DFT results

ordered Sn₀.₅Ge₀.₅O₂ (P3̄m1, no. 164), +2% biaxial strain parallel to (0001), zero out-of-plane strain; HSE; theoretical band gap: 2.53 eV
NaAsSe2 (R-3m); PET-OMat-S (machine-learned potential) (remark: without LO-TO splitting); highest Γ-point phonon frequency: 215 cm⁻¹
PdNiAs (P6̄2m, no. 189), uniaxially strained by +3.6% along [112̄0]; AM05; cell volume per atom: 13.6 Å³/atom
magnesium oxide (MgO) (Fm3̄m, no. 225); SevenNet-0 (machine-learned potential); elastic-constant Debye temperature T_D: 778.9 K; vs experiment: Debye temperature 946 K (limit as T approaches 0 K)
Li2AgSn (Fm-3m); WC+SOC; density of states within about 0.2 eV of the Fermi energy: 0.291 states/eV per atom; average Fermi velocity: 10.46 10⁵ m/s
GeSi11 (Cm), +1.2% biaxial strain in the (001) plane; GGA-PBE; longest Ge–neighbour distance in the first coordination sphere: 2.444 Å; out-of-plane strain normal to (001): -0.707 %
GaAlPAs (Pmm2, no. 25), (001)-plane biaxial strain: +1%; MACE-MPA-0 (machine-learned potential); cell volume per atom: 22.3 Å³/atom
In₃GaSe₃S (P3m1, no. 156), (0001)-plane biaxial strain: -1.2%; vdW-DF-cx; cell volume per atom: 27.1 Å³/atom